Calculated properties

B3LYP-D4/C-PCM with no outer waters predicts that [Cd(SO₄)₂(H₂O)₄]2- (solvent: water) (octahedral, singlet, ligand bound by 2 sulfuryl O; ligand, in any protonation state: sulfate) has a cadmium–sulfuryl O bond length of 2.291 angstrom, a min. Cd–water bond length of 2.357 angstrom and a longest Cd–OH2 bond length of 2.362 angstrom.